DFT results

MoP [P-6m2]
functional: LDA
D(E) averaged from about 0.2 eV below to about 0.2 eV above EF: 0.376 states/eV per atom
average vF: 6.420 10⁵ m/s